First-principles data

## InFe3Ir4O14 (R-3m)
r2SCAN meta-GGA results
remark: not the ground state; doubtful
formation energy: -1.1 eV/atom

## BeCd2S4Zn (#160)
r2SCAN meta-GGA results
hole effective mass mh* harmonically averaged over directions: 0.503 m_e

## Hf5Te4(101) surface (#87), thickness t = 7.0 Å
MACE-MPA-0 (machine-learned potential) results
surface energy per unit area: 1.0 J m-2

## Se2Te (#12)
r2SCAN+D3(BJ) results
mean interlayer distance: 4.017 angstrom

## C14 Nb2Ni3Si
PET-OMat-S (machine-learned potential) results
mean atomic volume: 13 A^3/atom

## Ag8Cu(0001) surface (#148), thickness t = 13.8 Å
r2SCAN meta-GGA results
mean nearest-neighbor separation: 2.819 angstrom
film thickness measured between the outermost atomic centers: 11.57 angstrom
shortest interatomic distance d_min: 2.811 angstrom

## GeSeTe (#156), nanosheet, 3-layer
rMS-RPBEl results
near-Fermi-level density of states (DOS, window half-width ≈ 0.2 eV): 0.564 states/eV per atom

## ScZn3Zr2 (#123), neutral zinc vacancy (next to 4 Sc and 4 Zr), supercell size: 24 atoms
r2SCAN meta-GGA results
near-Fermi-level density of states (DOS, window half-width ≈ 0.4 eV): 0.775 states/eV per atom

## Co2CrIr (#63)
DFT (PBEsol) results
near-Fermi-level density of states (DOS, window half-width ≈ 0.2 eV): 0.994 states/eV per atom
spin polarization near the Fermi level: 5.42 %
GH: 157.3 GPa
Hill-averaged Young's modulus: 400.8 GPa
max. atomic spin moment ms: 0.426 Bohr magnetons
ν (Hill average): 0.274

## Cd2MgO3 (#36)
MS0 results
remark: doubtful: it includes the strain energy of another functional's geometry
formation energy: -1.7 eV/atom

## HCoOCl (P63mc)
DFT (PBEsol) results
mean atomic volume: 12 A^3/atom

## AlGe2MgY (#156), arsenic atom occupying a germanium lattice site (next to 1 Al, 3 Mg and 3 Y), site fraction 1/12
WC results
remark: doubtful
near-Fermi-level density of states (DOS, window half-width ≈ 0.4 eV): 0.182 states/eV per atom

## CuNiSi2Y(100) surface (#119), thickness t = 9.8 Å
DFT (PBEsol) results
near-Fermi-level density of states (DOS, window half-width ≈ 0.2 eV): 0.590 states/eV per atom

## Al2C2CrNb3 (#156)
PET-OMat-S (machine-learned potential) results
min. optical phonon freq. at Γ (imag. as negative): 83.25 cm⁻¹

## BiGeY(001) surface (#63), thickness t = 12.4 Å
DFT (PBEsol) results
near-Fermi-level density of states (DOS, window half-width ≈ 0.2 eV): 0.530 states/eV per atom

## Ba2CuO4Zn (#123), neutral oxygen vacancy (5-fold site), 32-atom host supercell, chemical potentials taken from the elemental phases
DFT (PBEsol) results
ΔEf: 3.5 eV